H-terminated Si(001)-(2×1) with rebonded SB steps, reaction GeH2(g) + H* → GeH3* (insertion in a surface bond) at a surface Si atom that is rebonded to a step, 4.73 nm² cell | transition-state theory on ωB97M-V//r2SCAN+rVV10 (remark: not checked against measurements) | log10 of the reaction rate per free site in s⁻¹ from the gas at 1 Torr and 600 °C 4.4 | log10 of the reaction rate per free site in s⁻¹ from the gas at 1 Torr and 800 °C 4.1 | log10 of the reaction rate per free site in s⁻¹ from the gas at 1 Torr and 1000 °C 3.9 | log10(k/s⁻¹) from the adsorbed state at 400 °C 9.5 | log10(k/s⁻¹) from the adsorbed state at 600 °C 10.3 | log10(k/s⁻¹) from the adsorbed state at 800 °C 10.8